When BaAl$_{2}$S$_{2}$Se$_{2}$ [Cccm, orthorhombic] is calculated with PET-OMAD-S (machine-learned potential), the Voigt–Reuss–Hill shear modulus is 17.83 GPa, the modulus of elasticity (Hill average) is 44.99 GPa, the Poisson's ratio from the Hill-averaged bulk and shear moduli is 0.262, the polycrystalline longitudinal sound velocity is 3.876 km s⁻¹, the transverse acoustic velocity v$_{T}$ in polycrystalline form is 2.203 km s⁻¹ and the Debye characteristic temperature from elastic data is 244.0 K.
When RbNa$_{2}$BiBr$_{6}$ [R3, rhombohedral] is calculated with PET-MAD-S 1.6 (machine-learned potential), the Voigt–Reuss–Hill shear modulus is 5.46 GPa, the modulus of elasticity (Hill average) is 14.64 GPa, the elastic tensor component C$_{11}$ is 22.81 GPa, the elastic tensor component C$_{12}$ is 13.50 GPa, the elastic tensor component C$_{13}$ is 10.99 GPa and the elastic tensor component C$_{33}$ is 20.94 GPa.
We ran PET-OMat-S (machine-learned potential) on ordered Sn$_{0.4}$Ge$_{0.6}$ [R3m, rhombohedral] and found that its Voigt–Reuss–Hill shear modulus is 28.72 GPa, its modulus of elasticity (Hill average) is 71.51 GPa, its elastic tensor component C$_{11}$ is 89.85 GPa, its elastic tensor component C$_{12}$ is 28.47 GPa, its elastic tensor component C$_{13}$ is 21.84 GPa and its elastic tensor component C$_{33}$ is 96.45 GPa.
We ran rigid-ion Morse (force field) on ordered Sr$_{0.5}$Ca$_{0.5}$O [R$\bar{3}$m, rhombohedral] and found that its Voigt–Reuss–Hill shear modulus is 52.00 GPa, its modulus of elasticity (Hill average) is 132.0 GPa, its elastic tensor component C$_{11}$ is 158.9 GPa, its elastic tensor component C$_{12}$ is 54.12 GPa, its elastic tensor component C$_{13}$ is 71.01 GPa and its elastic tensor component C$_{33}$ is 147.0 GPa.
We ran MACE-MPA-0 (machine-learned potential) on Sr2IrPdN2 [Pmmm] and found that its Voigt–Reuss–Hill shear modulus is 34.29 GPa, its modulus of elasticity (Hill average) is 89.43 GPa, its Poisson's ratio from the Hill-averaged bulk and shear moduli is 0.304, its polycrystalline longitudinal sound velocity is 4.092 km s⁻¹, its transverse acoustic velocity v$_{T}$ in polycrystalline form is 2.171 km s⁻¹ and its Debye characteristic temperature from elastic data is 270.2 K.
When ordered KTa$_{0.75}$Nb$_{0.25}$O$_{3}$ [Im$\bar{3}$m, cubic] is calculated with SevenNet-0 (machine-learned potential), the Voigt–Reuss–Hill shear modulus is 109.2 GPa, the modulus of elasticity (Hill average) is 272.1 GPa, the elastic tensor component C$_{11}$ is 389.2 GPa, the elastic tensor component C$_{12}$ is 73.11 GPa, the elastic tensor component C$_{44}$ is 84.92 GPa and the Poisson's ratio from the Hill-averaged bulk and shear moduli is 0.246.
When Ca2Zn4Al3Ga [C222] is calculated with PET-OMAD-S (machine-learned potential), the Voigt–Reuss–Hill shear modulus is 37.91 GPa, the modulus of elasticity (Hill average) is 94.64 GPa, the highest zone-center phonon frequency of the computed cell is 297.8 1/cm, the mixing enthalpy with respect to I4/mmm CaZn$_{2}$Al$_{2}$ and I4/mmm CaZn$_{2}$Ga$_{2}$ is -1.806 meV per atom, the Poisson's ratio from the Hill-averaged bulk and shear moduli is 0.248 and the polycrystalline longitudinal sound velocity is 5.066 km s⁻¹.
We ran PBEsol on Ge$_{3}$CO$_{8}$ [C2, monoclinic] and found that its Voigt–Reuss–Hill shear modulus is 17.85 GPa, its modulus of elasticity (Hill average) is 47.29 GPa, its Poisson's ratio from the Hill-averaged bulk and shear moduli is 0.324, its polycrystalline longitudinal sound velocity is 4.591 km s⁻¹ and its transverse acoustic velocity v$_{T}$ in polycrystalline form is 2.341 km s⁻¹.
We ran PET-OMAD-S (machine-learned potential) on Mg$_{2}$ScWS$_{3}$O$_{3}$ [P1, triclinic] and found that its Voigt–Reuss–Hill shear modulus is 37.55 GPa, its modulus of elasticity (Hill average) is 99.42 GPa, its highest zone-center phonon frequency of the computed cell is 867.0 1/cm, its mixing enthalpy with respect to R3 Mg$_{2}$ScWO$_{6}$ and R3 Mg$_{2}$ScWS$_{6}$ is 73.27 meV per atom, its Poisson's ratio from the Hill-averaged bulk and shear moduli is 0.324 and its polycrystalline longitudinal sound velocity is 5.656 km s⁻¹.
When SrSnWO$_{6}$ [P312, trigonal] is calculated with vdW-DF2, the Voigt–Reuss–Hill shear modulus is 39.58 GPa, the modulus of elasticity (Hill average) is 102.9 GPa, the elastic tensor component C$_{11}$ is 193.3 GPa, the elastic tensor component C$_{12}$ is 98.94 GPa and the elastic tensor component C$_{13}$ is 47.52 GPa.
When Ba$_{4}$Li$_{3}$AgP$_{4}$ [Imm2, orthorhombic] is calculated with MACE-MPA-0 (machine-learned potential), the Voigt–Reuss–Hill shear modulus is 26.48 GPa, the modulus of elasticity (Hill average) is 66.54 GPa, the highest zone-center phonon frequency of the computed cell is 319.7 1/cm, the mixing enthalpy with respect to P63/mmc BaAgP and P63/mmc BaLiP is -0.597 meV per atom, the Poisson's ratio from the Hill-averaged bulk and shear moduli is 0.256 and the polycrystalline longitudinal sound velocity is 4.328 km s⁻¹.
When SrAl2S4 [I422] is calculated with SG4, the Voigt–Reuss–Hill shear modulus is 24.98 GPa, the modulus of elasticity (Hill average) is 61.80 GPa, the elastic tensor component C$_{11}$ is 60.97 GPa, the elastic tensor component C$_{12}$ is 20.83 GPa and the elastic tensor component C$_{13}$ is 19.55 GPa.
When BaIrCuZn [R3m, rhombohedral] is calculated with MACE-MPA-0 (machine-learned potential), the Voigt–Reuss–Hill shear modulus is 25.66 GPa, the modulus of elasticity (Hill average) is 67.73 GPa, the elastic tensor component C$_{11}$ is 135.1 GPa, the elastic tensor component C$_{12}$ is 62.91 GPa, the elastic tensor component C$_{13}$ is 21.57 GPa and the elastic tensor component C$_{33}$ is 100.4 GPa.
We ran MACE-MPA-0 (machine-learned potential) on CaSb$_{2}$ZrO$_{6}$ [R3, rhombohedral] and found that its Voigt–Reuss–Hill shear modulus is 21.18 GPa, its modulus of elasticity (Hill average) is 55.22 GPa, its elastic tensor component C$_{11}$ is 106.6 GPa, its elastic tensor component C$_{12}$ is 55.96 GPa, its elastic tensor component C$_{13}$ is 16.12 GPa and its elastic tensor component C$_{33}$ is 62.80 GPa.
When CdPbSn$_{2}$S$_{3}$Se [Pm, monoclinic] is calculated with PET-OMAD-S (machine-learned potential), the Voigt–Reuss–Hill shear modulus is 19.73 GPa, the modulus of elasticity (Hill average) is 51.84 GPa, the Poisson's ratio from the Hill-averaged bulk and shear moduli is 0.314, the polycrystalline longitudinal sound velocity is 3.379 km s⁻¹, the transverse acoustic velocity v$_{T}$ in polycrystalline form is 1.761 km s⁻¹ and the Debye characteristic temperature from elastic data is 203.7 K.
When HfTi$_{2}$Zn [P4/mmm, tetragonal] is calculated with PET-MAD-S 1.6 (machine-learned potential), the Voigt–Reuss–Hill shear modulus is 28.53 GPa, the modulus of elasticity (Hill average) is 78.39 GPa, the elastic tensor component C$_{11}$ is 120.7 GPa, the elastic tensor component C$_{12}$ is 102.6 GPa, the elastic tensor component C$_{13}$ is 91.62 GPa and the elastic tensor component C$_{33}$ is 120.2 GPa.
We ran PBEsol on Ba$_{4}$Hf$_{3}$O$_{10}$ [I4/mmm, tetragonal] and found that its Voigt–Reuss–Hill shear modulus is 80.50 GPa, its modulus of elasticity (Hill average) is 203.4 GPa, its elastic tensor component C$_{11}$ is 297.2 GPa, its elastic tensor component C$_{12}$ is 70.59 GPa and its elastic tensor component C$_{13}$ is 74.86 GPa.
When SiCO$_{4}$ [P1, triclinic] is calculated with PBEsol, the Voigt–Reuss–Hill shear modulus is 38.72 GPa, the modulus of elasticity (Hill average) is 97.62 GPa, the highest zone-center phonon frequency of the computed cell is 1218 1/cm, the mixing enthalpy with respect to P1 SiO$_{2}$ and P1 CO$_{2}$ is 28.06 meV per atom, the Poisson's ratio from the Hill-averaged bulk and shear moduli is 0.260 and the polycrystalline longitudinal sound velocity is 7.018 km s⁻¹.
When ordered Ba$_{3}$Al$_{0.5}$Ga$_{0.5}$O$_{5}$ [I$\bar{4}$2m, tetragonal] is calculated with MACE-MPA-0 (machine-learned potential), the Voigt–Reuss–Hill shear modulus is 19.14 GPa, the modulus of elasticity (Hill average) is 52.28 GPa, the highest zone-center phonon frequency of the computed cell is 613.0 1/cm, the mixing enthalpy with respect to I4/mcm Ba$_{3}$AlO$_{5}$ and I4/mcm Ba$_{3}$GaO$_{5}$ is 1.470 meV per atom, the Poisson's ratio from the Hill-averaged bulk and shear moduli is 0.366 and the polycrystalline longitudinal sound velocity is 4.029 km s⁻¹.
When LaAg4In [F-43m] is calculated with MACE-MPA-0 (machine-learned potential), the Voigt–Reuss–Hill shear modulus is 23.13 GPa, the modulus of elasticity (Hill average) is 62.52 GPa, the elastic tensor component C$_{11}$ is 91.08 GPa, the elastic tensor component C$_{12}$ is 59.73 GPa, the elastic tensor component C$_{44}$ is 30.02 GPa and the Poisson's ratio from the Hill-averaged bulk and shear moduli is 0.351.
We ran PBEsol on AgZnVO$_{4}$ [I$\bar{4}$, tetragonal] and found that its Voigt–Reuss–Hill shear modulus is 15.49 GPa, its modulus of elasticity (Hill average) is 43.01 GPa, its elastic tensor component C$_{11}$ is 80.21 GPa, its elastic tensor component C$_{12}$ is 47.94 GPa and its elastic tensor component C$_{13}$ is 59.84 GPa.
We ran PET-OMAD-S (machine-learned potential) on VRh$_{2}$Ir [P4/mmm, tetragonal] and found that its Voigt–Reuss–Hill shear modulus is 181.0 GPa, its modulus of elasticity (Hill average) is 447.9 GPa, its elastic tensor component C$_{11}$ is 458.6 GPa, its elastic tensor component C$_{12}$ is 199.0 GPa, its elastic tensor component C$_{13}$ is 193.8 GPa and its elastic tensor component C$_{33}$ is 471.1 GPa.
When Ba2CdH6 [P-3m1] is calculated with SevenNet-0 (machine-learned potential), the Voigt–Reuss–Hill shear modulus is 16.80 GPa, the modulus of elasticity (Hill average) is 44.02 GPa, the elastic tensor component C$_{11}$ is 66.91 GPa, the elastic tensor component C$_{12}$ is 33.04 GPa, the elastic tensor component C$_{13}$ is 22.41 GPa and the elastic tensor component C$_{33}$ is 60.71 GPa.
When ordered LaSe$_{0.75}$S$_{0.25}$At [Cm, monoclinic] is calculated with PET-MAD-S 1.6+D3(BJ) (machine-learned potential), the Voigt–Reuss–Hill shear modulus is 8.45 GPa, the modulus of elasticity (Hill average) is 22.09 GPa, the highest zone-center phonon frequency of the computed cell is 245.0 1/cm, the mixing enthalpy with respect to R$\bar{3}$m LaSAt and R$\bar{3}$m LaSeAt is 3.356 meV per atom and the Poisson's ratio from the Hill-averaged bulk and shear moduli is 0.307.
We ran MACE-MPA-0 (machine-learned potential) on Mo$_{2}$Ru$_{4}$CuAl [R$\bar{3}$m, rhombohedral] and found that its Voigt–Reuss–Hill shear modulus is 71.78 GPa, its modulus of elasticity (Hill average) is 198.5 GPa, its elastic tensor component C$_{11}$ is 431.6 GPa, its elastic tensor component C$_{12}$ is 234.3 GPa, its elastic tensor component C$_{13}$ is 183.8 GPa and its elastic tensor component C$_{33}$ is 467.4 GPa.
When MoRuRhPt [Pmmm, orthorhombic] is calculated with PET-OMat-S (machine-learned potential), the Voigt–Reuss–Hill shear modulus is 153.4 GPa, the modulus of elasticity (Hill average) is 387.9 GPa, the Poisson's ratio from the Hill-averaged bulk and shear moduli is 0.264, the polycrystalline longitudinal sound velocity is 5.830 km s⁻¹, the transverse acoustic velocity v$_{T}$ in polycrystalline form is 3.302 km s⁻¹ and the Debye characteristic temperature from elastic data is 447.3 K.
We ran PET-OMat-S (machine-learned potential) on Ba4Se3SI4 [C2] and found that its Voigt–Reuss–Hill shear modulus is 7.19 GPa, its modulus of elasticity (Hill average) is 19.17 GPa, its highest zone-center phonon frequency of the computed cell is 368.8 1/cm, its mixing enthalpy with respect to C2/m BaSI and C2/m BaSeI is 4.933 meV per atom, its Poisson's ratio from the Hill-averaged bulk and shear moduli is 0.333 and its polycrystalline longitudinal sound velocity is 2.526 km s⁻¹.
We ran PET-OMat-S (machine-learned potential) on Au$_{6}$BSn$_{2}$ [Fm$\bar{3}$m, cubic] and found that its Voigt–Reuss–Hill shear modulus is 6.04 GPa, its modulus of elasticity (Hill average) is 17.78 GPa, its elastic tensor component C$_{11}$ is 126.0 GPa, its elastic tensor component C$_{12}$ is 96.78 GPa, its elastic tensor component C$_{44}$ is 3.02 GPa and its Poisson's ratio from the Hill-averaged bulk and shear moduli is 0.472.
When Ag2AuGaF6 [C2/m] is calculated with PET-MAD-S 1.6 (machine-learned potential), the Voigt–Reuss–Hill shear modulus is 18.24 GPa, the modulus of elasticity (Hill average) is 49.44 GPa, the Poisson's ratio from the Hill-averaged bulk and shear moduli is 0.355, the polycrystalline longitudinal sound velocity is 3.384 km s⁻¹, the transverse acoustic velocity v$_{T}$ in polycrystalline form is 1.604 km s⁻¹ and the Debye characteristic temperature from elastic data is 223.1 K.
When TiPdGe [Pnma, orthorhombic] is calculated with PET-OMAD-S (machine-learned potential), the Voigt–Reuss–Hill shear modulus is 71.52 GPa, the modulus of elasticity (Hill average) is 186.3 GPa, the Poisson's ratio from the Hill-averaged bulk and shear moduli is 0.303, the polycrystalline longitudinal sound velocity is 5.522 km s⁻¹, the transverse acoustic velocity v$_{T}$ in polycrystalline form is 2.938 km s⁻¹ and the Debye characteristic temperature from elastic data is 394.9 K.
When YGa$_{2}$Cu$_{3}$O$_{6}$ [C2/m, monoclinic] is calculated with PBEsol (remark: doubtful: it relaxed to a cell whose proportions differ from the given one's by over 8%), the Voigt–Reuss–Hill shear modulus is 48.45 GPa, the modulus of elasticity (Hill average) is 131.0 GPa, the highest zone-center phonon frequency of the computed cell is 694.8 1/cm, the mixing enthalpy with respect to R$\bar{3}$m YCuO$_{2}$ and R$\bar{3}$m GaCuO$_{2}$ is 51.39 meV per atom, the Poisson's ratio from the Hill-averaged bulk and shear moduli is 0.352 and the polycrystalline longitudinal sound velocity is 6.026 km s⁻¹.
When MnNi$_{5}$ [Cmmm, orthorhombic] is calculated with MACE-MPA-0 (machine-learned potential), the Voigt–Reuss–Hill shear modulus is 91.12 GPa, the modulus of elasticity (Hill average) is 234.6 GPa, the Poisson's ratio from the Hill-averaged bulk and shear moduli is 0.287, the polycrystalline longitudinal sound velocity is 5.969 km s⁻¹, the transverse acoustic velocity v$_{T}$ in polycrystalline form is 3.262 km s⁻¹ and the Debye characteristic temperature from elastic data is 483.2 K.